LaScTiIr2 (I-4m2), (100) surface, 4.3 Å film; optB86b-vdW; electronic DOS in a window of about ±0.2 eV centered on the Fermi energy 1.020 states/eV per atom
NbCoGe (Pnma), (100) surface, 9.4 Å film; vdW-DF3-opt2; electronic DOS in a window of about ±0.2 eV centered on the Fermi energy 0.601 states/eV per atom
La2YNi2B2N3 (I4/mmm, no. 139), (100)-oriented surface, 7.3-Å-thick slab; HISS; electronic DOS in a window of about ±0.2 eV centered on the Fermi energy 0.340 states/eV per atom
Mg3Y2Au4 (P-3m1, no. 164); r2SCAN+D3(BJ); electronic DOS in a window of about ±0.2 eV centered on the Fermi energy 0.529 states/eV per atom
Ti4Pd4Au3 (I4/mmm, no. 139), (101)-oriented surface, 9.9-Å-thick slab; r2SCAN+SOC; electronic DOS in a window of about ±0.2 eV centered on the Fermi energy 0.916 states/eV per atom
PdAl2, (110)-oriented slab, thickness t ≈ 15 Å; rMGGAC; electronic DOS in a window of about ±0.2 eV centered on the Fermi energy 0.373 states/eV per atom
WPt3Cu2 (P4/mmm); r2SCAN-L; electronic DOS in a window of about ±0.2 eV centered on the Fermi energy 0.571 states/eV per atom
ScHf2Zr4 (R-3m, no. 166), (0001)-oriented surface, 17.9-Å-thick slab; r2SCAN+SOC; electronic DOS in a window of about ±0.2 eV centered on the Fermi energy 1.098 states/eV per atom
Co3PtCu3 (R3m, no. 160), (11-20)-oriented surface, 6.4-Å-thick slab; vdW-DF2; electronic DOS in a window of about ±0.2 eV centered on the Fermi energy 1.025 states/eV per atom; DOS spin polarization near E_F -66.74 %; maximum local spin moment 1.861 μB
CaAg2Ga (R-3m, no. 166); r2SCAN-L; electronic DOS in a window of about ±0.2 eV centered on the Fermi energy 0.384 states/eV per atom; average Fermi velocity 8.290 10⁵ m/s
Sc2Cu2Zn3 (C2/m), (100) surface, 12.5 Å film; r2SCAN+D3(BJ); electronic DOS in a window of about ±0.2 eV centered on the Fermi energy 0.659 states/eV per atom
La2PdCuGe2 (P-6m2, no. 187), (11-20)-oriented surface, 6.4-Å-thick slab; HSE; electronic DOS in a window of about ±0.2 eV centered on the Fermi energy 0.574 states/eV per atom
ZrTaW2C4 (P2_1/m, no. 11), (100)-oriented surface, 11.9-Å-thick slab; r2SCAN+SOC; electronic DOS in a window of about ±0.2 eV centered on the Fermi energy 0.406 states/eV per atom
La3PSe2 (Immm, no. 71), (001)-oriented surface, 19.2-Å-thick slab; HSEsol; electronic DOS in a window of about ±0.2 eV centered on the Fermi energy 0.365 states/eV per atom
Pt5Ge2 (C2/c, no. 15), (110)-oriented surface, 9.9-Å-thick slab; r²SCAN; electronic DOS in a window of about ±0.2 eV centered on the Fermi energy 0.527 states/eV per atom
La5Sn2Ge (Pbam, no. 55), (010)-oriented surface, 6.3-Å-thick slab; mBEEF; electronic DOS in a window of about ±0.2 eV centered on the Fermi energy 1.155 states/eV per atom